First-principles data

According to transition-state theory on r²SCAN+rVV10, H2 adsorbed on amorphous TiO2 with 4.1 OH per nm², carrying the product of O-H* + MoO2Cl2 → O-MoO2Cl* + HCl (1.46 nm² cell) (remark: not checked against measurements; one patch of a glass that a learned potential made; the precursor's own reaction is doubtful) has a log10 A (s⁻¹), molecular desorption, 250 °C of 11.9, a log10 k<sub>des</sub> (k<sub>des</sub> in s⁻¹) for desorption of the intact molecule at 150 °C of 12.5, a log10 k<sub>des</sub> (k<sub>des</sub> in s⁻¹) for desorption of the intact molecule at 250 °C of 12.4, a log10 k<sub>des</sub> (k<sub>des</sub> in s⁻¹) for desorption of the intact molecule at 350 °C of 12.3 and a log10 k<sub>des</sub> (k<sub>des</sub> in s⁻¹) for desorption of the intact molecule at 450 °C of 12.2.

At the transition-state theory on r²SCAN+rVV10 level, H2 adsorbed on a full inhibitor layer of (dimethylamino)trimethylsilane (bound by SiMe3(NMe2) + H* → SiC3H9* + C2H7N; 0.7 per nm²) on SiOCH, modeled as methylated amorphous SiO<sub>2</sub> with 2.8 Si-CH<sub>3</sub> and 1.4 OH per nm² (lateral cell area: 1.45 nm²) (remark: this method missed its lab check on layers' densities and losses; one patch of a glass that a learned potential made; the slab may have a lower form) shows a log10 A (s⁻¹), molecular desorption, 250 °C of 11.3, a log10 k<sub>des</sub> (k<sub>des</sub> in s⁻¹) for desorption of the intact molecule at 150 °C of 12.0, a log10 k<sub>des</sub> (k<sub>des</sub> in s⁻¹) for desorption of the intact molecule at 250 °C of 11.9, a log10 k<sub>des</sub> (k<sub>des</sub> in s⁻¹) for desorption of the intact molecule at 350 °C of 11.8 and a log10 k<sub>des</sub> (k<sub>des</sub> in s⁻¹) for desorption of the intact molecule at 450 °C of 11.7.